compound & space group & system & theory & remark & energy of formation [eV] \\
\hline
Sc$_{6}$As$_{2}$Te$_{3}$Se & C2/m & neutral Se on the As site (SeAs), 36 atoms per supercell, pure elements as reference & OFR2 & doubtful: it includes the strain energy of another functional's geometry & -0.18 \\